Simulation summary

gaseous HCNH, name: iminomethyl radical | ωB97M-V//ωB97X-D3(BJ) | carbon 2p content of the orbital vacated by vertical electron removal 48 % | nitrogen 2p content of the orbital vacated by vertical electron removal 27 % | carbon 2s content of the orbital vacated by vertical electron removal 11 % | hydrogen 1s content of the orbital vacated by vertical electron removal 6 % | residual weight of the vertically ionized orbital after projecting out the occupied free-atom shells 5 % | rms radius of the orbital vacated by ionization without geometry relaxation 1.4 Å
gaseous CuMe2, name: dimethylcopper | ωB97M-V//ωB97X-D3(BJ) (remark: spin-contaminated) | carbon 2p content of the orbital vacated by vertical electron removal 68 % | copper 3d content of the orbital vacated by vertical electron removal 20 % | carbon 2s content of the orbital vacated by vertical electron removal 5 % | residual weight of the vertically ionized orbital after projecting out the occupied free-atom shells 4 % | rms radius of the orbital vacated by ionization without geometry relaxation 1.7 Å
gaseous GeMeF3, name: trifluoro(methyl)germane | ωB97M-V//ωB97X-D3(BJ) | carbon 2p content of the orbital vacated by vertical electron removal 44 % | fluorine 2p content of the orbital vacated by vertical electron removal 41 % | hydrogen 1s content of the orbital vacated by vertical electron removal 4 % | rms radius of the orbital vacated by ionization without geometry relaxation 1.8 Å
gaseous CHFI, name: fluoroiodomethyl radical | ωB97M-V//ωB97X-D3(BJ) | carbon 2p content of the orbital vacated by vertical electron removal 56 % | iodine 5p content of the orbital vacated by vertical electron removal 26 % | fluorine 2p content of the orbital vacated by vertical electron removal 10 % | carbon 2s content of the orbital vacated by vertical electron removal 4 % | rms radius of the orbital vacated by ionization without geometry relaxation 1.6 Å
gaseous HfCl3(acac), name: (acetylacetonato)trichlorohafnium | ωB97M-V//ωB97X-D3(BJ) | carbon 2p content of the orbital vacated by vertical electron removal 61 % | oxygen 2p content of the orbital vacated by vertical electron removal 29 % | chlorine 3p content of the orbital vacated by vertical electron removal 4 % | rms radius of the orbital vacated by ionization without geometry relaxation 1.9 Å
gaseous PhCN, name: benzonitrile | ωB97M-V//ωB97X-D3(BJ) | carbon 2p content of the orbital vacated by vertical electron removal 84 % | nitrogen 2p content of the orbital vacated by vertical electron removal 14 % | rms radius of the orbital vacated by ionization without geometry relaxation 2.2 Å
gaseous BEt2Cl, name: chlorodiethylborane | ωB97M-V//ωB97X-D3(BJ) | carbon 2p content of the orbital vacated by vertical electron removal 43 % | chlorine 3p content of the orbital vacated by vertical electron removal 37 % | hydrogen 1s content of the orbital vacated by vertical electron removal 9 % | boron 2p content of the orbital vacated by vertical electron removal 7 % | rms radius of the orbital vacated by ionization without geometry relaxation 2.0 Å
gaseous TiCpF3, name: (cyclopentadienyl)trifluorotitanium | ωB97M-V//ωB97X-D3(BJ) | carbon 2p content of the orbital vacated by vertical electron removal 80 % | titanium 3d content of the orbital vacated by vertical electron removal 10 % | fluorine 2p content of the orbital vacated by vertical electron removal 7 % | rms radius of the orbital vacated by ionization without geometry relaxation 1.8 Å
gaseous SiCl3(OSiMe3), name: trichloro(trimethylsiloxy)silane | ωB97M-V//ωB97X-D3(BJ) | carbon 2p content of the orbital vacated by vertical electron removal 55 % | oxygen 2p content of the orbital vacated by vertical electron removal 18 % | silicon 3p content of the orbital vacated by vertical electron removal 10 % | hydrogen 1s content of the orbital vacated by vertical electron removal 6 % | chlorine 3p content of the orbital vacated by vertical electron removal 5 % | rms radius of the orbital vacated by ionization without geometry relaxation 2.1 Å
gaseous Rh(EtCp)2, name: bis(ethylcyclopentadienyl)rhodium | ωB97M-V//ωB97X-D3(BJ) | carbon 2p content of the orbital vacated by vertical electron removal 52 % | rhodium 4d content of the orbital vacated by vertical electron removal 47 % | rms radius of the orbital vacated by ionization without geometry relaxation 2.0 Å
gaseous SiMe3(CH2tBu), name: trimethyl(neopentyl)silane | ωB97M-V//ωB97X-D3(BJ) | carbon 2p content of the orbital vacated by vertical electron removal 71 % | silicon 3p content of the orbital vacated by vertical electron removal 14 % | hydrogen 1s content of the orbital vacated by vertical electron removal 11 % | rms radius of the orbital vacated by ionization without geometry relaxation 2.1 Å
gaseous Zr(vinyl)(OMe)3, name: trimethoxo(vinyl)zirconium | ωB97M-V//ωB97X-D3(BJ) | carbon 2p content of the orbital vacated by vertical electron removal 56 % | hydrogen 1s content of the orbital vacated by vertical electron removal 15 % | zirconium 4d content of the orbital vacated by vertical electron removal 10 % | oxygen 2p content of the orbital vacated by vertical electron removal 6 % | carbon 2s content of the orbital vacated by vertical electron removal 5 % | rms radius of the orbital vacated by ionization without geometry relaxation 1.7 Å